{"compound": "Lu₅FeAg₄", "space_group": "P4/mmm", "method": "PBEsol", "net spin moment [μ_B/atom]": 0.10}